Compound  Space group  System  Functional  Result
La2 N7 Ni1 Sr2 Ta2  Immm  -  PBEsol  bulk modulus B0 119 GPa
La1 Mg2 Pt1  Cmcm  non-spin-polarized  r2SCAN  formation energy per atom -0.76 eV/atom